Calculated properties

GGA-PBEsol predicts that the (101) surface of Ti5RhSb2 in I4/mcm (6.9 Å film) has a N(E) within ~0.2 eV of E_F of 1.506 states/eV per atom. GGA-PBEsol gives As substituting for Ge (next to 3 Si and 1 Sn) in SnSi5Ge6 in P2 (1 in 12) (remark: doubtful) a substitution energy of 0.39 eV. HSE predicts that a SrSn2Se3(10-10) slab in P-3m1 (3.7 Å film) (remark: doubtful: it includes the strain energy of another functional's geometry) has a surface energy σ of 0.36 J m-2. MACE-MPA-0 (machine-learned potential) predicts that a neutral Hf-on-Zn antisite in Hf4Ir3Zn in I4/mmm (32-atom cell, from the pure elements) has an E_form of 0.86 eV. HSE12 gives a KNaZnO2(001) slab in C2/c (8.9 Å film) a CBM depth below vacuum of 1.39 eV. HSE gives F substituting for O (site 3 of 8) in Mg7ZnO8 in Cm (1 in 32) a calculated largest E_g near the Fermi energy of 4.356 eV and a calculated electronic gap between occupied and empty levels of 0.000 eV. HSE gives the (010) surface of Ca3YZr2N6 in C2/m (5.0 Å film) an E_vac − E_F of 3.97 eV. GGA-PBEsol predicts that Al substituting for Nb in NbIr in P4/mmm (6.25% Al) has a N(E) within ~0.4 eV of E_F of 0.795 states/eV per atom. AM05 gives Ti3Rh6FeCo2 in C2/m (remark: not the ground state) a N(E) within ~0.4 eV of E_F of 1.083 states/eV per atom, a spin polarization near E_F of -9.88 % and a maximum atom-resolved spin moment of 2.232 Bohr magnetons. r2SCAN+SOC gives a CaPdBN(100) slab in P4/nmm (9.3 Å film) (remark: doubtful: it includes the strain energy of another functional's geometry) a surface energy σ of 1.34 J m-2. r²SCAN gives Nb4NiPt3 in Fmm2 a formation enthalpy of -0.54 eV atom⁻¹. HSE predicts that a neutral Zr-on-Nb antisite in ZrTiNbN3 in C2/c (36-atom cell) has a N(E) within ~0.4 eV of E_F of 0.318 states/eV per atom.